First-principles data

r2SCAN predicts that barium on the zinc site in ordered Mg$_{0.5}$Zn$_{0.5}$O (Pmc2$_{1}$, no. 26) (atomically ordered alloy) has an unpaired-electron count n$_{unp}$ at a net charge of +1 of 1 and an unpaired-electron count n$_{unp}$ at a net charge of 0 of 0.0.
r2SCAN predicts that interstitial N in B-Nb2O5 (C2/c) (remark: the spin is unsure; a lower state may be missing) has an unpaired-electron count n$_{unp}$ at a net charge of +3 of 0.0, an unpaired-electron count n$_{unp}$ at a net charge of +1 of 0.0, an unpaired-electron count n$_{unp}$ at a net charge of 0 of 1, an unpaired-electron count n$_{unp}$ at a net charge of -1 of 0.0 and an unpaired-electron count n$_{unp}$ at a net charge of -3 of 0.0.